a free-standing (110) film of 2 cation layers cut from tetragonal (P42/nmc) ZrO2, indexed on a 3.6 × 3.6 × 5.2 Å cell, in-plane lattice relaxed, with areas as cut, bare by r²SCAN+rVV10 (remark: not checked against measurements; the film left that phase as it relaxed, and what it became depends on the search) -> ECoN in cation layer 1 from the surface (mean of both sides) 4.9
gas-phase dissociation GaMe2(hmds)⁻ → GaMe(hmds)⁻ + CH3, hmds: bis(trimethylsilyl)amido by ωB97M-V//ωB97X-D3(BJ) (remark: not checked against measurements) -> ΔE of dissociation at 0 K 1.77 eV
lone Si ad-atom on Al(100) by r²SCAN+rVV10 -> adatom–Al bond length (shortest) at the most stable site 2.56 Å, elevation above the unadsorbed surface's outermost atom at the energetically lowest site 1.60 Å, absolute Hirshfeld spin moment of the adatom at its most stable site 0.00 μB
amorphous SiO2 surface bearing 4.1 OH groups per nm², reaction O-H* + O-SiHMe2* → (O)2SiMe2* + H2 (later ligand exchange; following O-H* + SiH2Me2 → O-SiHMe2* + H2; the grafted Si is bonded to one O of the surface), 1.45 nm² surface cell by RPBE//r²SCAN+rVV10 (remark: r2SCAN+rVV10 missed its lab check on barriers; one patch of a glass that a learned potential made) -> activation energy E_a 1.78 eV, reverse barrier height with respect to the products in their adsorbed state 2.31 eV